Task: estimate the GW (G0W0@r2SCAN) result for zircon-type YAsO$_4$ (start: r²SCAN).
Answer: calculated bandgap energy 7.27 eV

Task: estimate the HSE06 result for orthorhombic TlEr$_3$Te$_2$ (Immm, no. 71) (remark: 4f levels left out).
Answer: calculated bandgap energy 0.00 eV

Q: What does DD-RSH-CAM with spin-orbit coupling give for orthorhombic In$_2$AlP$_3$ (Imm2, no. 44)?
A: The calculated bandgap energy is 2.19 eV.

Q: What does r2SCAN+U give for Na2CoGeO4 (Pc)?
A: The calculated bandgap energy is 2.33 eV.

Task: estimate the r2SCAN result for hexagonal InAl$_2$N$_3$ (P6$_3$mc, no. 186).
Answer: calculated bandgap energy 1.72 eV

Q: What does HSE06 give for tetragonal Tl$_2$CdSiTe$_4$ (I$\bar{4}$2m, no. 121)?
A: The calculated bandgap energy is 1.06 eV.

Task: estimate the GW (G0W0@r2SCAN) result for cubic RuTeSe (P2$_1$3, no. 198) (start: r²SCAN).
Answer: calculated bandgap energy 0.54 eV

Q: What does HSE06+D3 give for orthorhombic CdIn$_2$GeN$_4$ (Pmn2$_1$, no. 31)?
A: The calculated bandgap energy is 1.56 eV.

Q: What does r2SCAN+rVV10 give for monoclinic Hg$_3$HfS$_2$Cl$_6$ (P2$_1$/c, no. 14)?
A: The calculated bandgap energy is 3.24 eV.

Experiment gives TeO2 (α, P41212) an optical gap of 3.75 eV.
Q: What does HSE06 give for γ-TeO$_2$?
A: The calculated bandgap energy is 4.25 eV.

Q: What does HSE06 give for Sr2SnSe4 (Ama2)?
A: The calculated bandgap energy is 2.88 eV.

Task: estimate the DD-RSH-CAM with spin-orbit coupling result for Hg3BeS4 (I-42m).
Answer: calculated bandgap energy 1.60 eV

Task: estimate the HSE06+D3 result for trigonal ZrTeSe (P3m1, no. 156).
Answer: calculated bandgap energy 0.00 eV

Q: What does HSE06 give for hexagonal YGaO3 (P63cm)?
A: The calculated bandgap energy is 4.75 eV.

Task: estimate the HSE06 result for orthorhombic HgCd$_2$Te$_3$ (Cmc2$_1$, no. 36).
Answer: calculated bandgap energy 1.06 eV

Task: estimate the HSE06 result for NdPdCl (P-3m1) (remark: 4f levels left out).
Answer: calculated bandgap energy 1.04 eV